formula	case	theory	remark	result
HfO2 (amorphous, 6.7 surface F per nm²)	reaction F* + HfCl4 → Cl* + HfFCl3 at a full inhibitor layer of aniline (bound by aniline → aniline*; 3.3 per nm²), less one molecule per cell,, 10 Pa gas pressure, 1.19 nm² cell	transition-state theory on optB88-vdW//r²SCAN+rVV10	not checked against measurements; one patch of a glass that a learned potential made; the slab has a lower form; with estimated vibrations	log10 of net reaction events per site per second at 150 °C, disregarding competing reactions 4.2; log10 of net reaction events per site per second at 250 °C, disregarding competing reactions 4.1; log10 of net reaction events per site per second at 350 °C, disregarding competing reactions 4.1
bare Cu(111)	reaction HfI4 → HfI3* + I* at a full inhibitor layer of butylphosphonic acid (bound by BuPO3H2 → PC4H10O3* + ½ H2; 5.4 per nm²), less one molecule per cell,, 1.48 nm² cell, gas at 10 Pa	transition-state theory on optB88-vdW//r²SCAN+rVV10	not checked against measurements; a lower path may exist; from a constrained structure, not a true saddle; the inhibitors move aside, over an unknown barrier; the reference layer relaxed to a lower form; the top may be a constrained point on the way into the layer; with estimated vibrations	log10 of net reaction events per site per second at 150 °C, disregarding competing reactions -25.9; log10 of net reaction events per site per second at 250 °C, disregarding competing reactions -21.3; log10 of net reaction events per site per second at 350 °C, disregarding competing reactions -18.2
amorphous SiO2 film surface with an areal OH density of 4.1/nm²	reaction O-H* + SiH2I2 → O-SiH2I* + HI at a full inhibitor layer of (dimethylamino)trimethylsilane (bound by SiMe3(NMe2) + H* → SiC3H9* + C2H7N; 2.8 per nm²), 10 Pa gas pressure, 1.45 nm² cell	transition-state theory on optB88-vdW//r²SCAN+rVV10	not checked against measurements; one patch of a glass that a learned potential made; the slab has a lower form; with estimated vibrations	log10 of net reaction events per site per second at 250 °C, disregarding competing reactions -11.4; log10 of net reaction events per site per second at 400 °C, disregarding competing reactions -9.1; log10 of net reaction events per site per second at 550 °C, disregarding competing reactions -7.6
clean (0001) surface of ruthenium	reaction HfCp2Me2 → C12H15Hf* + H* (by C-H scission; HfCp2Me2 = bis(cyclopentadienyl)dimethylhafnium) at a full inhibitor layer of butanethiol (bound by BuSH → C4H9S* + ½ H2; 5.7 per nm²), 10 Pa gas pressure, 1.57 nm² cell	transition-state theory on rev-vdW-DF2//r²SCAN+rVV10	not checked against measurements; from a constrained structure, not a true saddle; the final products' energy is unknown; the inhibitors move aside, over an unknown barrier; with estimated vibrations	log10 of net reaction events per site per second at 150 °C, disregarding competing reactions -63.9; log10 of net reaction events per site per second at 250 °C, disregarding competing reactions -52.4; log10 of net reaction events per site per second at 350 °C, disregarding competing reactions -44.5
clean (110) surface of tungsten	reaction C3H9Si* → CH3* + C2H6Si* at a full inhibitor layer of chlorotrimethylsilane (bound by SiMe3Cl → SiC3H9* + Cl*; 2.0 per nm²), slab cell with a surface area of 1.48 nm²	transition-state theory on r²SCAN+rVV10	this method missed its lab check on layers' densities and losses; faster ways of decomposing weren't searched; the product can fall back, so it assumes a further step that takes 1 s; the products may lie far above their lowest places; with estimated vibrations	log10 of net reaction events per site per second at 150 °C, disregarding competing reactions -5.5; log10 of net reaction events per site per second at 250 °C, disregarding competing reactions -4.5; log10 of net reaction events per site per second at 350 °C, disregarding competing reactions -3.8; log10 of net reaction events per site per second at 450 °C, disregarding competing reactions -3.4
hydroxylated monoclinic ZrO2(-111), with 4.5 bridging OH per nm²	reaction MoCl5 → MoCl4* + Cl* at a full inhibitor layer of butanal (bound by butanal + H* → C4H9O*; 3.0 per nm²), less one molecule per cell,, 1.33 nm² cell, gas at 10 Pa	transition-state theory on HSE06-D3(BJ)//r²SCAN+rVV10	not checked against measurements; an unconfirmed saddle; in the adsorbed product the ligand only bridges to the surface; other bonds change too; the true top may be higher; with estimated vibrations	log10 of net reaction events per site per second at 250 °C, disregarding competing reactions 4.1; log10 of net reaction events per site per second at 400 °C, disregarding competing reactions 4.1; log10 of net reaction events per site per second at 550 °C, disregarding competing reactions 4.0
bare TiN(100)	reaction MoCl5 → MoCl4* + Cl* at a full inhibitor layer of p-toluidine (bound by toluidine → C7H8N* + ½ H2; 5.6 per nm²), 1.78 nm² cell, gas at 10 Pa	transition-state theory on r²SCAN+rVV10	not checked against measurements; from a constrained structure, not a true saddle; the adsorbed precursor is ionized, so this holds only at about one per cell; the final products' energy is unknown; the top may be a constrained point on the way into the layer; with estimated vibrations	log10 of net reaction events per site per second at 250 °C, disregarding competing reactions -58.7; log10 of net reaction events per site per second at 400 °C, disregarding competing reactions -46.1; log10 of net reaction events per site per second at 550 °C, disregarding competing reactions -38.1
clean (0001) surface of cobalt	reaction Ru(EtCp)(dmpd) → Ru(EtCp)* + dmpd* (Ru(EtCp)(dmpd) = (2,4-dimethylpentadienyl)(ethylcyclopentadienyl)ruthenium), 10 Pa gas pressure, 0.84 nm² cell	transition-state theory on optB88-vdW//r²SCAN+rVV10	r2SCAN+rVV10 missed its lab check on sticking probabilities; a lower, reacted state exists; crowded by its periodic images; the product can fall back, so it assumes a further step that takes 1 s; with estimated vibrations	log10 of net reaction events per site per second at 150 °C, disregarding competing reactions 4.2; log10 of net reaction events per site per second at 250 °C, disregarding competing reactions 4.0; log10 of net reaction events per site per second at 350 °C, disregarding competing reactions 2.6; log10 of net reaction events per site per second at 450 °C, disregarding competing reactions 0.2
Mo(110) surface covered by half a monolayer of oxygen on triply coordinated sites in a (2×1) pattern	reaction Ru(EtCp)2 → C14H17Ru* + H* (by C-H scission, on the surface's metal atoms; Ru(EtCp)2 = bis(ethylcyclopentadienyl)ruthenium) at a full inhibitor layer of aniline (bound by aniline → C6H6N* + ½ H2; 3.9 per nm²), less one molecule per cell,, 10 Pa gas pressure, 1.82 nm² cell	transition-state theory on r²SCAN+rVV10	not checked against measurements; assumes that the H is carried off; with estimated vibrations	log10 of net reaction events per site per second at 150 °C, disregarding competing reactions -8.7; log10 of net reaction events per site per second at 250 °C, disregarding competing reactions -7.2; log10 of net reaction events per site per second at 350 °C, disregarding competing reactions -6.2